initially bare diamond(100), with symmetric dimers (2×1), then modified (added F: 7.9 per nm²), recoil ejection of F from the surface, primary knock-on atom F in the topmost position, 1 F–C bond to the slab, directed along the normal toward vacuum, 1.01 nm² cell, 0 K
functional: r2SCAN molecular dynamics
remark: this method missed its lab check on differences between elements' cohesive energies; from the kinematics of one elastic head-on hit from behind, so not a sputtering threshold
minimum incident He ion energy to reach the recoil threshold: 9.73 eV
minimum incident Ne ion energy to reach the recoil threshold: 5.60 eV
minimum incident Ar ion energy to reach the recoil threshold: 6.40 eV
minimum incident Kr ion energy to reach the recoil threshold: 9.29 eV
minimum incident Xe ion energy to reach the recoil threshold: 12.7 eV
electron beam energy at the knock-on threshold: 46.3 keV